{"formula": "uncovered (111) face of iridium", "case": "band of the symmetric C-H stretch of CH3 bonded to Si (3 modes per cell) at the reacting site before the step Cl* + SiMe3* → SiMe3Cl (earlier: SiMe3Cl dissociates at its bond to Cl), 1.0 nm² supercell", "xc": "r²SCAN+rVV10", "mean length of the stretching bonds [Å]": 1.097, "Cartesian force constant between the bond's two atoms (along the bond) [eV/Å²]": 29.3}
{"formula": "ZrSiO4", "sg": "I41/amd", "case": "La on Zr's site, charge 0, spin 1/2, about C1 symmetry, nucleus: Si with 4 O at 1.59 to 1.65 Å, 1.65 Å from the atom with the most spin", "xc": "HSE06 hybrid DFT", "remark": "the defect's images may have set the spin's place", "net spin on the atom (in its Voronoi cell) [electrons]": -0.008, "net s spin on the atom (in its PAW sphere) [electrons]": -0.003, "net p spin on the atom (in its PAW sphere) [electrons]": -0.007}
{"formula": "(-111)-oriented monoclinic HfO2 after surface hydroxylation (2.3 × 10¹⁴ terminal and 2.3 × 10¹⁴ bridging OH groups/cm²)", "case": "F atom (bonded to C, and to Hf of the surface) of intact adsorbed CH2F2, adsorbate coverage of 0.76 per nm²", "xc": "HSE06 ΔSCF on r²SCAN+rVV10 geometries", "remark": "not checked against measurements", "core-level F 1s binding-energy shift (relative to F bonded to C in gaseous CH2F2) [eV]": -0.72}
{"formula": "S substituting for Co at the Σ3 (112)[1-10] symmetric tilt grain boundary of fluorite CoSi2", "case": "0.96 solute atoms/nm²", "xc": "r2SCAN meta-GGA", "remark": "not checked against measurements", "segregation energy from the same sort of site in bulk CoSi2 (negative if bound) (most stable site) [eV]": -0.44}
{"formula": "amorphous ternary oxide containing indium and zinc in a mole ratio of 1 to 3", "case": "Zn atom (neighbours O at 1.87, 1.89 and 1.90 Å; nearest metal Zn at 2.72 Å; 3.52 Å from the defect) at interstitial H (charge +1; as a hydroxyl; nearest metals Zn at 2.3 Å, Zn at 2.5 Å, In at 2.6 Å, In at 2.9 Å and Zn at 2.9 Å)", "xc": "HSE06 ΔSCF on r²SCAN geometries", "remark": "not checked against measurements; a learned potential made the glass; includes a lasting rearrangement of the glass; without the cell's charged background, about 0.2 eV higher per unit of positive charge", "core-level Zn 2p binding-energy shift (relative to its element's mean in the defect-free film) [eV]": 0.67}
{"formula": "zinc-blende GaP", "sg": "F-43m", "case": "Ag on Ga's site, net spin 2 μB at charge 0 and 1 μB at charge -1", "xc": "DD-r²SCAN", "remark": "the spin is unsure; such barriers missed their lab check, and real ones can be far lower", "Marcus capture barrier (hole capture at charge -1) [eV]": 0.34}
{"formula": "HfZrO4", "sg": "Pc", "case": "Y on Hf's site next to interstitial H, polar orthorhombic phase, Hf and Zr in alternate (001) planes, charge 0", "xc": "r2SCAN meta-GGA", "remark": "such values missed their lab check, which had only other elements", "initial-state Zr 3d binding-energy shift from the perfect crystal (one atom 2.7 Å from the defect's centre) [eV]": 0.01, "initial-state Hf 4f binding-energy shift from the perfect crystal (one atom 3.0 Å from the defect's centre) [eV]": 0.11, "initial-state Hf 4f binding-energy shift from the perfect crystal (one atom 4.1 Å from the defect's centre) [eV]": -0.01}
{"formula": "Mg diffusion along the Σ17 (410)[001] symmetric tilt grain boundary in fcc Cu", "xc": "r2SCAN meta-GGA", "remark": "this method missed its lab check", "segregation energy from its most stable site in bulk Cu (negative if bound) [eV]": -0.99}
{"formula": "amorphous multicomponent oxide with In, Ga and Zn cations in a mole ratio of 1:2:1", "case": "Ga atom (bonded to 4 O; 3.11 Å from the defect) (the higher in coupling of 2 such) at interstitial H (charge -1; as H on metal; nearest metals In at 1.7 Å, Ga at 2.5 Å, Ga at 3.1 Å, Ga at 3.1 Å and In at 3.2 Å)", "xc": "LAK on r²SCAN geometries", "remark": "such values missed their lab check; a learned potential made the glass; usually not the lowest form at this charge", "quadrupole coupling C_Q of ⁷¹Ga [MHz]": 18.3}
{"formula": "amorphous ternary oxide containing indium and gallium in a mole ratio of 1 to 5", "case": "O atom (neighbours Ga at 1.93 Å (which has 4 O), Ga at 1.99 Å (4 O), In at 2.19 Å (5 O), In at 2.36 Å (6 O); 2.33 Å from the defect) at an O vacancy holding one H (charge +1; as H on metal; the missing O was bonded to 1 In and 2 Ga; nearest metals Ga at 1.9 Å, Ga at 2.1 Å, In at 2.2 Å, Ga at 3.6 Å and Ga at 3.6 Å)", "xc": "HSE06 on r²SCAN geometries", "remark": "such values missed their lab check; a learned potential made the glass", "quadrupole coupling C_Q of ¹⁷O [MHz]": 3.43, "field-gradient asymmetry η": 0.49}
{"formula": "cubic zirconium(III) nitride (ZrN)", "sg": "Fm-3m", "case": "pulled along [111] under a steady isostatic pressure of 4 GPa, otherwise free to deform, stress and strain zeroed after pressurization", "xc": "r2SCAN meta-GGA", "remark": "past the first instability in r2SCAN", "transverse strain (along [1-10], at 37.5% tensile strain) [%]": -4.7, "transverse strain (along [1-10], at 40% tensile strain) [%]": -4.7, "transverse strain (along [1-10], at 42.5% tensile strain) [%]": -4.9, "transverse strain (along [1-10], at 45% tensile strain) [%]": -5.0, "transverse strain (along [1-10], at 47.5% tensile strain) [%]": -5.5}
{"formula": "reaction Ru(CH2CHCH2)2(cod)* → Ru(cyclo[CCH2CH2CHCHCH2CH2CH])(CH2CHCH2)2* + H* on Ru(0001) precovered with 7.5 CO per nm²", "case": "1.59 nm² cell, cod: 1,5-cyclooctadiene", "xc": "rev-vdW-DF2", "remark": "this method missed its lab check on clean surfaces' barriers; the barrier may be too high, as the path starts above the reactants' lowest state; the clean surface's value is doubtful", "energy of the transition state less that on the clean surface, both relative to the gas [eV]": 0.60}